## reaction of Rh(CH2CHCH2)* with H* forming Rh* and CH3CHCH2* on Rh(111)
optB88-vdW//rev-vdW-DF2 results
remark: the same calculation in rev-vdW-DF2 missed its lab check; the saddle is only one stage's, and another may be higher; DFT didn't follow the whole path
ETS − EIS, with the reactants adsorbed separately as the initial state: 0.68 eV

## reaction Ru(C2H5)Cp(CO)2* + O* → Ru(C2H5)Cp(CO)* + CO2* on Ru(0001) precovered with 7.5 O per nm², in-plane cell area 1.59 nm²
rev-vdW-DF2 results
remark: this method missed its lab check on clean surfaces' barriers; an adsorbed state may be short-lived; the barrier may be too low, as DFT didn't follow the whole path
ETS − EIS, with the reactants adsorbed separately as the initial state: 1.61 eV

## reaction of Mo(OH)* with H* forming Mo* and H2O* on Mo(110)
r²SCAN+rVV10//rev-vdW-DF2 results
remark: the same calculation in rev-vdW-DF2 missed its lab check; the saddle is only one stage's, and another may be higher; DFT didn't follow the whole path
ETS − EIS, with the reactants adsorbed separately as the initial state: 1.52 eV

## the reaction CH2* + O* → CH* + OH* on Co(0001)
RPBE//rev-vdW-DF2 results
ETS − EIS, with the reactants adsorbed separately as the initial state: 1.11 eV

## the reaction Ir(C2H4)2(Cp)* + O* → Ir(cyclo[CCHCHCHCH])(C2H4)2* + OH* on Ir(111)
RPBE//rev-vdW-DF2 results
remark: a lower path, on which other bonds change too, may exist
ETS − EIS, with the reactants adsorbed separately as the initial state: 0.60 eV

## reaction AlBr* + H* → Al* + HBr* on Al-terminated γ-TiAl(110)
r²SCAN+rVV10//rev-vdW-DF2 results
remark: the same calculation in rev-vdW-DF2 missed its lab check; the energy of spin polarization is rev-vdW-DF2's; only an estimate, as no saddle converged; the slab's lower magnetic state isn't used
ETS − EIS, with the reactants adsorbed separately as the initial state: 2.79 eV

## H2O* + O* → 2 OH* on the W(110) surface
r²SCAN+rVV10//rev-vdW-DF2 results
remark: the same calculation in rev-vdW-DF2 missed its lab check; a lower minimum lies just before the saddle
ETS − EIS, with the reactants adsorbed separately as the initial state: 0.33 eV

## reaction Ti(N(CH3)2)2Cl* + Al(CH3)2Cl2* → Ti(N(CH3)2)2(CH3)Cl* + Al(CH3)Cl2* on Al-terminated Al3Ti(110)
RPBE//rev-vdW-DF2 results
remark: only an estimate, as no saddle converged
ETS − EIS, with the reactants adsorbed separately as the initial state: 1.66 eV